Crystal, Theory, Mo-Cl distance in the transition state (breaking bond) [Å], Magnitude of the transition state's imaginary frequency (rigid slab) [cm-1], Net Bader charge on the adsorbate in the transition state [e], Zero-point correction to the forward barrier [eV]
bond cleavage in MoO(NH)Cl4* yielding MoO(NH)Cl3* and Cl* on the Mo/N-terminated (001) facet of β-phase Mo2N, rev-vdW-DF2, 2.95, 23, -2.49, -0.01